Computed values

At the r2SCAN+rVV10 level, P-4m2 InGaP2(001) [zincblende (100)] on Pbca PdS2(001) shows a work of separation of 0.60 J/m², a shortest distance across of 2.87 Å and an interface dipole of -0.27 eV.
According to r2SCAN+rVV10, the cubic rubidium selenide (110)/rhombohedral barium titanate (11-20) interface has a work of separation of 0.79 J/m², a shortest distance across of 2.78 Å and an interface dipole of -1.08 eV.
According to r2SCAN+rVV10, the orthorhombic scandium monosilicide (001)/tetragonal tellurium dioxide (100) interface (remark: this method failed a lab check: work of separation) has a work of separation of 2.32 J/m².
At the r2SCAN+rVV10 level, Si-ended trivanadium silicide (111) with a gold(111) overlayer shows a work of separation of 3.01 J/m², a work of adhesion (at most twice the metal's surface energy) of 2.45 J/m², a contact angle of 0 degrees and a spacing of 1.71 Å.
At the r2SCAN+rVV10 level, I4/mmm VNi3(001) on I4/mmm Ba4Sb2O(001) (remark: this method failed a lab check: work of separation) shows a work of separation of 1.77 J/m².
According to r2SCAN+rVV10, the tetragonal yttrium disilicide (103)/tetragonal Hf₂Ge(112) interface has a work of separation of 2.81 J/m², a shortest distance across of 2.50 Å and a contact potential of 1.13 eV.
At the r2SCAN+rVV10 level, the D0a Cu₃Al(021)/cubic iridium(110) interface shows a work of separation of 4.49 J/m², a shortest distance across of 2.42 Å and a contact potential of -0.37 eV.
According to r2SCAN+rVV10, the tetragonal tellurium dioxide (101)/hexagonal boron nitride (0001) interface has a work of separation of 0.30 J/m², a shortest distance across of 3.14 Å and an interface dipole of 0.24 eV.